First-principles data

Ge$_6$Mg$_3$P$_8$ (P4$_3$32)
functional: r²SCAN
energy above the hull (EAH): 34 meV atom⁻¹
cohesive energy: 3.54 eV per atom
D$_{calc}$: 3.32 g/cm³

Ir$_2$SnTi$_2$ (P4/mbm)
functional: r²SCAN
Sn 5p orbital occupancy per atom: 2.9
E$_F$-referenced center of mass of the occupied Sn 5p partial DOS: -3.89 eV

Ge$_2$N$_6$Sr$_5$ (C2/c)
functional: r²SCAN shifted to the HSE06 gap
long-wavelength limit of the optical refractive index n$_∞$: 2.24
electronic dielectric constant: 5.00
n(589 nm): 2.35
optical anisotropy Δn in the long-wavelength limit: 0.036
Δn(589 nm): 0.052
direct-transition absorption onset at α = 1 × 10⁴ cm⁻¹: 2.94 eV

CsHIn (R$\bar{3}$m)
functional: HSE06
computed bandgap: 0.00 eV

Ba$_2$F$_2$SnTe$_2$ (P$\bar{4}$m2), 119Sn Mössbauer spectrum
functional: r²SCAN+rVV10
chemical isomer shift of tin relative to SnO$_2$ or CaSnO$_3$: 3.79 mm/s
Mössbauer quadrupole splitting of tin: 0.29 mm/s
zz component of the Sn electric-field-gradient tensor in its principal axis system: -3.51 ×10²¹ V/m²
η$_Q$(Sn): 0.00

Cl$_6$HgPuTl (P$\bar{3}$1c)
functional: r²SCAN+U
Pu spin moment magnitude (with SOC): 4.56 Bohr magnetons
net spin moment μ$_S$ from a spin-orbit calculation: 4.86 μB per formula unit

BaInSn (Imm2)
functional: r²SCAN
Ba 5d partial density of states at the Fermi level per eV per Ba atom: 0.11
In 5s partial density of states at the Fermi level per eV per In atom: 0.049
In 5p partial density of states at the Fermi level per eV per In atom: 0.068
Sn 5s partial density of states at the Fermi level per eV per Sn atom: 0.031
Sn 5p partial density of states at the Fermi level per eV per Sn atom: 0.093

Ca$_4$N$_8$ScTa$_3$ (R$\bar{3}$m)
functional: r²SCAN
imaginary part of the interband dielectric function at 3 eV: 6.4
imaginary part of the interband dielectric function at 5 eV: 2.9

MnRh2Cu (P4/mmm)
functional: r²SCAN
d$_{NN}$(Mn–Rh): 2.62 Å
d$_{NN}$(Rh–Cu): 2.62 Å

Ag$_3$Ba$_2$Bi$_4$Y (P$\bar{4}$m2)
functional: r²SCAN+rVV10
unscreened plasma frequency: 3.41 eV
Fermi-surface rms average of v$_F$: 5.36 ×10⁵ m/s
ρ$_0$ × λ: 31.7 ×10⁻¹⁶ Ω m²
ω$_p$,min: 1.14 eV
maximum plasma frequency: 4.09 eV
ρλ product along the best axis: 23.9 ×10⁻¹⁶ Ω m²

Cd$_3$Na$_3$O$_8$Ru (R$\bar{3}$m)
functional: r²SCAN
unscreened plasma frequency: 1.45 eV
Fermi-surface rms average of v$_F$: 2.06 ×10⁵ m/s
ρ$_0$ × λ: 50.7 ×10⁻¹⁶ Ω m²
ω$_p$,min: 0.39 eV
maximum plasma frequency: 1.75 eV
ρλ product along the best axis: 35.0 ×10⁻¹⁶ Ω m²

C$_2$Cs$_2$KO$_6$ (C2/m)
functional: r²SCAN
Cs 5p orbital occupancy per atom: 5.9
E$_F$-referenced center of mass of the occupied Cs 5p partial DOS: -7.04 eV
K 3p orbital occupancy per atom: 6.0
E$_F$-referenced center of mass of the occupied K 3p partial DOS: -12.09 eV
C 2p orbital occupancy per atom: 1.4
E$_F$-referenced center of mass of the occupied C 2p partial DOS: -5.87 eV